1. Ta$_{2}$NbCN$_{2}$ [#156]: GGA-PBEsol wavenumber of the lowest-lying optical phonon at the Brillouin zone centre (negative if imaginary) 119.0 cm^-1, ρ$_{ab}$ (phonon-limited, 300 K) 13.37 μΩ·cm, phonon-limited resistivity along the c axis at 300 K 109.3 μΩ·cm, λ$_{e}$-ph 0.269, electron mean free path at 300 K 7.431 nm